Formula, Symmetry, Case, Method, Remark, Result
Sc15MoN16, Im-3m, -, r2SCAN, -, density of electronic states g(E) within roughly 0.4 eV on either side of the Fermi level 0.201 states/eV per atom
La3NiAl5, P31m, -, HSE12s+SOC, -, density of electronic states g(E) within roughly 0.4 eV on either side of the Fermi level 0.463 states/eV per atom
Mg9Si5, P63/m, -, TM, -, density of electronic states g(E) within roughly 0.4 eV on either side of the Fermi level 0.117 states/eV per atom
Sc6CoNiIn4, I4/mmm, -, optB88-vdW, -, density of electronic states g(E) within roughly 0.4 eV on either side of the Fermi level 0.725 states/eV per atom
Ti3Sn, Pm-3n, "In dopant on a Sn site, 1 in 8", r2SCAN, -, density of electronic states g(E) within roughly 0.4 eV on either side of the Fermi level 1.419 states/eV per atom
PrRu4As12, Im-3, "Mn substituting for Ru, 1 in 8", PBEsol, -, density of electronic states g(E) within roughly 0.4 eV on either side of the Fermi level 0.630 states/eV per atom; DOS spin polarization near E_F 37.98 %; net spin magnetic moment per cell 5.943 Bohr magnetons; maximum site-projected spin moment 2.152 Bohr magnetons
Ti6Ga2C, P-62m, -, PBEsol, -, density of electronic states g(E) within roughly 0.4 eV on either side of the Fermi level 0.924 states/eV per atom
Pb7GaSn, P312, -, WC, -, density of electronic states g(E) within roughly 0.4 eV on either side of the Fermi level 0.451 states/eV per atom
Sc3Si5, P31m, -, HSEsol, -, density of electronic states g(E) within roughly 0.4 eV on either side of the Fermi level 0.290 states/eV per atom
RhNiAl2, P4/mmm, -, HSE06, "doubtful: the average over energy may be far from the value at the Fermi level itself, and can even change the other way", density of electronic states g(E) within roughly 0.4 eV on either side of the Fermi level 0.373 states/eV per atom
Mn3Cu3Se8, R-3m, "neutral Cu vacancy (4-fold site), 28-atom cell", PBEsol, -, density of electronic states g(E) within roughly 0.4 eV on either side of the Fermi level 0.554 states/eV per atom; DOS spin polarization near E_F -7.61 %; net spin magnetic moment per cell 15.24 Bohr magnetons; maximum site-projected spin moment 2.682 Bohr magnetons
BaPdGa, P63/mmc, "neutral Ba vacancy, 24-atom cell", optB88-vdW, -, density of electronic states g(E) within roughly 0.4 eV on either side of the Fermi level 0.750 states/eV per atom